Calculated properties

| crystal | system | theory | remark | minimum E_seg with respect to an equivalent bulk Al₃Sc site (negative if bound) [eV] |
|---|---|---|---|---|
| Mn substituting for Sc at the Σ3 (112)[1-10] symmetric tilt grain boundary in L12 Al3Sc | 0.61 solute atoms per nm² | RPBE | not checked against measurements | -0.80 |